BeGaAlTe4 [I-4], neutral Ga-on-Al antisite, 35-atom cell, from the pure elements | r²SCAN-L (remark: doubtful: it includes the strain energy of another functional's geometry) | E_f 0.38 eV
Y₂PdGa [No. 225], neutral missing Pd atom, 32-atom supercell, referenced to the pure elements | MACE-MPA-0 (machine-learned potential) | E_f 2.00 eV
W2Mo3S4Se6 [Cm], neutral S-on-Se antisite (site 6 of 6), 30-atom cell, from the pure elements | r²SCAN+D3(BJ) | E_f -0.51 eV
RuWO₅ [No. 51], neutral Ru-on-W antisite, 28-atom supercell, referenced to the pure elements | r²SCAN+rVV10 | E_f 5.74 eV
In₃Al₃P₄Sb₂ [No. 1], neutral missing P atom (site 3 of 4), 48-atom supercell, referenced to the pure elements | r²SCAN+D3(BJ) (remark: doubtful) | E_f 3.24 eV
B2 WMo [Pm-3m], neutral Mo vacancy, 32-atom cell, Mo-rich | PET-MAD-S 1.6 (machine-learned potential) | E_f 3.37 eV
YbBi₂O₄I [No. 123], neutral missing Yb atom, 32-atom supercell, referenced to the pure elements | MACE-MPA-0 (machine-learned potential) | E_f 11.02 eV
Ca₄AuGa₃ [No. 25], neutral missing Ca atom (next to 4 Au and 3 Ga), 32-atom supercell, referenced to the pure elements | SevenNet-l3i5 (machine-learned potential) (remark: doubtful: it relaxed to a cell whose proportions differ from the given one's by over 8%) | E_f 1.83 eV
In₅Ga₃P₃As₅ [No. 25], neutral missing In atom (next to 3 As and 1 P), 32-atom supercell, referenced to the pure elements | DFT (PBEsol) | E_f 3.22 eV
Sn₃GeSi [No. 8], neutral missing Sn atom (site 3 of 6), 30-atom supercell, referenced to the pure elements | DFT (LDA) (remark: doubtful: it includes the strain energy of another functional's geometry) | E_f 2.53 eV
Mg₂AuZn₃ [No. 69], neutral missing Mg atom (next to 4 Au, 2 Mg and 8 Zn), 36-atom supercell, referenced to the pure elements | DFT (PBEsol) (remark: doubtful) | E_f 1.50 eV
Zr₆C₃N₂ [No. 12], neutral missing C atom (site 1 of 2), 33-atom supercell, referenced to the pure elements | DFT (LDA) (remark: doubtful: it includes the strain energy of another functional's geometry) | E_f 2.72 eV
In₂Al₅Sb₇ [No. 119], neutral Cu interstitial, 28-atom supercell, referenced to the pure elements | DFT (r2SCAN) | E_f 1.59 eV
WMo₃S₂Se₆ [No. 6], neutral missing S atom (next to 1 Mo and 2 W), 24-atom supercell, referenced to the pure elements | PET-OMAD-S (machine-learned potential) (remark: doubtful: it includes the strain energy of another functional's geometry) | E_f 3.57 eV
In₃N₂As [No. 8], neutral missing In atom (site 6 of 6), 36-atom supercell, referenced to the pure elements | MS0 (remark: doubtful: it includes the strain energy of another functional's geometry) | E_f 1.48 eV
Cd₂Zn₃S₃Se₂ [No. 8], neutral missing S atom (next to 4 Zn), 30-atom supercell, referenced to the pure elements | DFT (r2SCAN) | E_f 4.06 eV